Compound & Symmetry & Functional & Formation energy [eV per atom] \\
\hline
Ag$_2$PrO$_4$ & I4$_1$/a, No. 88 & DFT (PBE) & -1.26 \\
PbFeO$_3$ & P4mm, No. 99 & r2SCAN+U & -1.28 \\
EuCuP & I4$_1$md, No. 109 & r2SCAN meta-GGA & -1.00 \\
Pb$_2$NiF$_6$ & I4/mmm, No. 139 & r2SCAN meta-GGA & -2.46 \\
CsCuCl$_3$ & P2$_1$2$_1$2$_1$, No. 19 & r2SCAN+rVV10 & -1.40 \\
LuTi2Ga4 & I4/mmm & r2SCAN meta-GGA & -0.58 \\
Mo & - & DFT (PBE) & 0.00 \\
SrPb$_2$(PF$_6$)F$_5$ & P1, No. 1 & r2SCAN+rVV10 & -3.02 \\